First-principles data

An O atom (bonded to 1 In, 1 Ga and 2 Zn; 3.98 Å from the defect) at interstitial H (charge -1; as H on metal; nearest metals Zn at 1.7 Å, Zn at 1.7 Å, Ga at 2.2 Å, In at 2.8 Å and In at 3.0 Å) in a-InGaZnO4 was studied in HSE06 on r2SCAN geometries (remark: such values missed their lab check; a learned potential made the glass; usually not the lowest form at this charge), where its ¹⁷O quadrupolar coupling constant C_Q equals 3.45 MHz.